DFT-r2SCAN gives the strontium gold zinc silicide Sr2Au2ZnSi5 (Amm2, No. 38) (+1% uniaxial strain along [100]) a unit cell dimension a of 6.338 Å, a cell parameter along the b axis of 6.181 Å, a c-axis lattice parameter of 10.11 Å, a theoretical density of 6.500 g cm⁻³, a mean nearest-neighbor separation of 2.677 Å and a min. Zn–1NN distance of 2.597 Å.

DFT-r2SCAN predicts that the strontium tantalum niobium fluoride Sr2TaNbF14 (Pm, No. 6) (+1.5% biaxial strain in the (001) plane) has a unit cell dimension a of 4.946 Å, a cell parameter along the b axis of 7.324 Å, a c-axis lattice parameter of 6.641 Å, a theoretical density of 4.949 g cm⁻³, a mean nearest-neighbor separation of 2.015 Å and a min. Ta–1NN distance of 1.917 Å.

DFT-HSE06 gives CsRb2BiF6 (R3) a unit cell dimension a of 6.945 Å, a c-axis lattice parameter of 17.37 Å, a theoretical density of 4.303 g cm⁻³ and a mean nearest-neighbor separation of 2.439 Å.

DFT-r2SCAN gives the strontium nickel tin germanide SrNiSn2Ge (I4mm, No. 107) a unit cell dimension a of 4.621 Å, a c-axis lattice parameter of 10.58 Å, a theoretical density of 6.708 g cm⁻³ and a mean nearest-neighbor separation of 2.623 Å.

DFT-r2SCAN predicts that the magnesium zinc thallium fluoride MgZnTl2F6 (Fm-3m, No. 225) has a unit cell dimension a of 8.200 Å, a theoretical density of 7.379 g cm⁻³ and a mean nearest-neighbor separation of 2.208 Å.

As measured, unstrained ZrN (NaCl type, Fm-3m) has a = 4.58 Å. As measured, unstrained ZrN (fcc, Fm-3m) has a density of 7.32 g/cm³. DFT-r2SCAN predicts that rock-salt ZrN (Fm-3m) (+1.5% biaxial strain in the (111) plane) has a unit cell dimension a of 4.613 Å, a theoretical density of 7.126 g cm⁻³, a mean nearest-neighbor separation of 2.306 Å, a min. N–1NN distance of 2.306 Å, a maximum first-shell bond length around nitrogen of 2.306 Å and an out-of-plane strain normal to (111) of -1.299 %.

r²SCAN+rVV10 gives IrMnTe4 (P2/m) a unit cell dimension a of 5.601 Å, a cell parameter along the b axis of 3.974 Å, a c-axis lattice parameter of 6.833 Å, a theoretical density of 8.270 g cm⁻³, a mean nearest-neighbor separation of 2.666 Å and a ∠(a, c) of the conventional cell of 90.44 °.

DFT-HSE06 predicts that GaLiSSe (I212121, No. 24) (-1% biaxial strain in the (010) plane) has a unit cell dimension a of 5.598 Å, a cell parameter along the b axis of 5.839 Å, a c-axis lattice parameter of 10.48 Å, a theoretical density of 3.640 g cm⁻³, a mean nearest-neighbor separation of 2.357 Å and a maximum first-shell bond length around gallium of 2.401 Å.

DFT-r2SCAN predicts that Co2SrGeP (I4mm, No. 107) has a unit cell dimension a of 3.773 Å, a c-axis lattice parameter of 12.03 Å, a theoretical density of 5.993 g cm⁻³ and a mean nearest-neighbor separation of 2.404 Å.

DFT-r2SCAN predicts that the scandium indium aluminum nitride Sc2In2AlN5 (R3m, No. 160) (at 8 GPa) has a unit cell dimension a of 3.144 Å, a c-axis lattice parameter of 38.13 Å, a theoretical density of 6.360 g cm⁻³, a mean nearest-neighbor separation of 2.190 Å, a min. In–1NN distance of 2.267 Å and a maximum first-shell bond length around indium of 2.296 Å.

DFT-r2SCAN gives the iron cobalt germanide Fe3Co4Ge (P4/mmm, No. 123) (at 8 GPa) a unit cell dimension a of 3.978 Å, a c-axis lattice parameter of 5.632 Å, a theoretical density of 8.866 g cm⁻³, a mean nearest-neighbor separation of 2.431 Å, a min. Fe–1NN distance of 2.424 Å and a maximum first-shell bond length around iron of 2.450 Å.

DFT-r2SCAN gives MnV2 intermetallic (I41/amd, No. 141) (remark: doubtful) a unit cell dimension a of 4.887 Å, a c-axis lattice parameter of 6.916 Å, a theoretical density of 6.308 g cm⁻³, a mean nearest-neighbor separation of 2.584 Å and an avg. distance from Mn to its 16 NNs of 2.898 Å.